Computed values

[DD-RSH-CAM] ordered Mg0.25Zn0.75Se [#215], H at an interstitial site: ε(+/-) − E_v = 2.23 eV, E_c − ε(+/-) = 1.10 eV
[r2SCAN] LiSmGe [P-62m], (11-21) surface, ending in 2 Ge over 2 Sm and, on the other side, ending in Li over Ge: average surface formation energy = 1.09 J/m2, isotropic part of the mean tensile surface stress = 0.2 N/m
[r²SCAN with HSE06 band edges] BaMo3O10 [P21/c], N on O's site, site 4e at 0.37 0.12 0.11, in the growth that favours it most: defect formation energy ΔH_D,q (q = +3, E_F = E_V) = -1.79 eV, defect formation energy ΔH_D,q (q = +2, E_F = E_V) = 0.08 eV, defect formation energy ΔH_D,q (q = 0, E_F = E_V) = 4.32 eV, defect formation energy ΔH_D,q (q = -1, E_F = E_V) = 6.19 eV
[r2SCAN] K6Pb2O5 (203) [#2], PbO termination above K12Pb2O8, from the bulk band edges: conduction band minimum below the vacuum level = 0.7 eV
[r²SCAN+rVV10] IrVTe4 [#8]: layer thickness between outermost atomic planes = 3.73 Å, basal spacing of the crystal = 6.28 Å, shortest interlayer contact distance d_min = 3.70 Å
[r2SCAN] YPdGa2 (010) [#63], Y termination above 2 Ga: azimuthally averaged tensile surface stress = 0.9 N/m
[r²SCAN with HSE06 band edges] CrVO4-type indium phosphate [#63], Li at an interstitial site (remark: further charges may be stable): number of singly occupied orbitals in the +1 charge state = 0.00, number of singly occupied orbitals in the 0 charge state = 1
[r²SCAN with HSE06 band edges] β-boron oxide, O interstitial: zero-phonon line energy E_ZPL for capture of an electron by the defect with charge 0 = 6.08 eV, E_rel (e⁻ capture at q = 0) = 5.75 eV, ⟨ħω⟩ (e⁻ capture, initial q = 0) = 102 meV, S (Huang–Rhys, lower bound) for e⁻ capture at q = 0 = 56.5, classical CC-diagram barrier to nonradiative electron trapping by a defect of charge 0 = 0.00 eV